- [WO2(C2H4NO2)(OH)2]⁻ anion in water, distorted octahedral, singlet, ligand bound by 1 O on N and 1 carbonyl O, protonated at amide N; ligand, in any protonation state: acetohydroxamate: ωB97M-V/SMD//B3LYP-D4 with no outer waters intrinsic atomic orbital (IAO) charge of the W atom 2.04 e, intrinsic atomic orbital charge on the acetohydroxamate ligand -0.49 e, mean intrinsic atomic orbital (IAO) charge per oxo group -0.78 e, average intrinsic atomic orbital (IAO) charge per OH ligand -0.50 e, most positive H atomic charge (IAO) 0.394 e
- clean (110) surface of molybdenum, band of the symmetric Mo-C stretch of CH3 bonded to three Mo (one mode per cell) at the reacting site before the step Me* + H* → CH4 (earlier: CH4 dissociates at a bond to H), lateral cell size 1.1 nm²: rev-vdW-DF2 (remark: such values missed their lab check in r2SCAN+rVV10) harm. freq. 394 1/cm
- amorphous In-Ga-Zn oxide (In:Ga:Zn = 5:1:6), Zn atom (bonded to 4 O; 3.60 Å from the defect) at interstitial H (charge +1; as a hydroxyl; nearest metals In at 2.4 Å, Zn at 2.5 Å, In at 2.6 Å, In at 2.7 Å and In at 3.0 Å): HSE06 on r²SCAN geometries (remark: such values missed their lab check; a learned potential made the glass) ⁶⁷Zn NQCC (C_Q) -23.7 MHz
- wurtzite ZnO (0001) slab model (space group P63mc, 7 cation layers, no substrate), 2×2 cell, with 2 × (OH⁻ added on the positive face and H⁺ added on the negative face), doped with 2 N for O and 1 O vacancy per 36 Å² cell, dopants in the outermost cation layer at the polarization's negative face: r²SCAN+rVV10 (remark: not checked against measurements; sensitive to the arrangement of H) change in E_vac(positive polar face) − E_vac(negative polar face) due to doping -0.40 eV